r2SCAN+rVV10 predicts that a surface Ga atom (bonded to 3 N, and to As of the adsorbate; 0.1 Å below the adsorbate-free surface's top heavy atom) beside intact adsorbed AsH3 on clean (10-10) surface of GaN (adsorbate coverage of 1.01 per nm²) has a smallest bonded Ga–N distance of 1.84 Å, a length of the longest gallium–nitrogen bond of 1.94 Å and a Ga(surface)-As(adsorbate) bond distance of 2.60 Å.